First-principles data

Calculations on monoclinic AsOF(010) (Cc) (AsF-terminated, with O beneath) with r²SCAN+rVV10 yield a mean of the two principal surface stresses (tension positive) of 0.0 N/m.
With HSE, we obtain for a random substitutional alloy of BaxCa1−xWO4 (x = 0.5) (C2/c) a calculated band gap of 6.02 eV.
Calculations on monoclinic Ti5S8 (Pm) with r²SCAN+rVV10 yield a relaxation strain of the exfoliated layer of 0.0 %, a center-to-center distance between adjacent layers in the bulk of 11.59 Å and a nearest atom-pair distance across the interlayer gap of 3.54 Å.
Calculations on a Ga-on-Si substitution (Ga(Si)) in orthorhombic silicon triboride (Imma) (8h position, fractional coordinates 0, 0.15, 0.0) with r²SCAN with HSE06 band edges (remark: further charges may be stable) yield a no. of unpaired electrons for defect charge 0 of 1 and a no. of unpaired electrons for defect charge -1 of 0.00.